DFT results

## baddeleyite-type HfO2, Se dopant on an O site, charge +1, spin 1/2, on the O site with 3 Hf at a mean 2.08 Å, about C1 symmetry, nucleus: Se with 2 O at 2.44 to 2.55 Å and 4 Hf at 2.49 to 2.91 Å, part of the defect and with the most spin
PBEsol on HSE06 geometries results
remark: this charge is never the stable one
local spin population from Voronoi analysis: 0.477 electrons

## ordered Hf0.5Zr0.5O2 (Pc), complex of an Al dopant on a Zr site and interstitial H, polar orthorhombic phase, Hf and Zr in alternate (001) planes, charge -1, spin 1/2, about C1 symmetry, nucleus: Hf with 7 O at 2.06 to 2.24 Å, 3.45 Å from the atom with the most spin
r2SCAN on HSE06 geometries results
remark: this charge is never the stable one
local spin population from Voronoi analysis: 0.018 electrons